When Nb₂S₆V (Cm) is calculated with HSE06+D3(BJ), the magnetic moment is 0.33 Bohr magnetons per atom.
When NbCrTe5 (P21/m) is calculated with r²SCAN, the magnetic moment is 0.41 Bohr magnetons per atom.
When BaO₆PtRu(11-20) (P312) (10.5 Å slab) is calculated with r2SCAN+rVV10, the magnetic moment is 0.11 Bohr magnetons per atom.
We ran r²SCAN on rock-salt AsNp(001) (8.6 Å slab) and found that its magnetic moment is 2.00 Bohr magnetons per atom.